Task: estimate the HSE06 result for γ-eucryptite (LiAlSiO4) in Pc.
Answer: calculated smallest direct band-gap energy Eg,dir 7.10 eV

Q: What does HSE06 give for CdAsP in Pna2_1?
A: The calculated smallest direct band-gap energy Eg,dir is 1.94 eV.

Task: estimate the HSE06 result for NaCuO in I4/mmm.
Answer: calculated smallest direct band-gap energy Eg,dir 2.81 eV

Q: What does HSE06 give for InSiS3 in P-31m?
A: The calculated smallest direct band-gap energy Eg,dir is 2.93 eV.